Simulation summary

Crystal & Space group & System & Theory & Near-Fermi-level density of states (DOS, window half-width ≈ 0.2 eV) [states/eV per atom] \\
\hline
Ca3 In1 & Cmcm & - & GGA-PBEsol & 0.952 \\
Y4CoCuS2 & Amm2 & +3% biaxial strain in the (001) plane & TM & 0.657 \\